Computed values

ZnCu2Ta (space group P4/mmm, No. 123) was studied in r2SCAN, where its volume equals 14 Å³/atom. Ti3Pd2Zn2 (space group R-3m) was studied in r2SCAN, where its volume equals 15 Å³/atom. ScAuTe2 (space group P2_1/c, No. 14) was studied in r²SCAN+rVV10, where its volume equals 28 Å³/atom. Eu2PtSi3 (space group P6/mmm) was studied in r2SCAN, where its volume equals 21 Å³/atom. AgTmBaSe3 (space group Cmcm, No. 63) was studied in r²SCAN+rVV10, where its volume equals 26 Å³/atom. Fr2LiIrC6N6 (space group Fm-3m, No. 225) was studied in r2SCAN, where its volume equals 19 Å³/atom. AuPtRb2O4 (space group Amm2, No. 38) was studied in r2SCAN, where its volume equals 22 Å³/atom. Within r²SCAN+rVV10, C14H15FN2O2S (space group P-1, No. 2) is found to have a volume of 9 Å³/atom. Ag4SrBa5 (space group C2/m, No. 12) was studied in r2SCAN, where its volume equals 40 Å³/atom. Zr6NiRu5 (space group Immm) was studied in r2SCAN, where its volume equals 17 Å³/atom. AgLaFr2Br6 (space group Fm-3m, No. 225) was studied in r²SCAN+rVV10, where its volume equals 37 Å³/atom. Within r2SCAN, Al6Ru5Fe (space group Immm, No. 71) is found to have a volume of 13 Å³/atom.